First-principles data

DFT (PBE) predicts that ordered Ga0.5Al0.5As0.5Sb0.5 [P3m1] (uniaxial strain ε = +1.6% along [0001]) has a mean ε_trans of -0.258 %. PBE+D3(BJ) gives InGa3TeSe3 [P3m1] (+1% uniaxial strain along [11-20]) a mean ε_trans of -0.255 %. PBE+D3(BJ) predicts that Mo3ReS8 [P-6m2] (-3% uniaxial strain along [1-100]) has a mean ε_trans of 0.583 %. rev-vdW-DF2 predicts that h-BN [P63/mmc] (+2% uniaxial strain along [1-100]) has a mean ε_trans of -0.162 %. DFT (LDA) predicts that CuAu-ordered Ga0.5Al0.5As (uniaxial strain ε = +2% along [001]) has a mean ε_trans of -0.629 %. DFT (PBEsol) predicts that AuCuSn2 [P-3m1] (+1.5% uniaxial strain along [0001]) has a mean ε_trans of -0.434 %. r2SCAN+D3(BJ) gives ordered Hf0.5Ti0.5Se2 [P-3m1] (uniaxial strain ε = +1% along [11-20]) a mean ε_trans of -0.205 %. DFT (PBEsol) predicts that CsPbBr2I [P4/mmm] (-1.6% uniaxial strain along [110]) has a mean ε_trans of 0.580 %.